Computed values

orthorhombic BaAgO2 in Cmcm, no. 63 was studied in r2SCAN meta-GGA, where its colour CIELAB (L*) equals 65, its colour CIELAB (a*) equals 1, its colour CIELAB (b*) equals 26 and its colour CIELAB (C*) equals 26. Within r²SCAN+rVV10, monoclinic ordered La2Br2.5Cl0.5 in C2/m, no. 12 is found to have a colour CIELAB (L*) of 66, a colour CIELAB (a*) of 3, a colour CIELAB (b*) of 17 and a colour CIELAB (C*) of 18.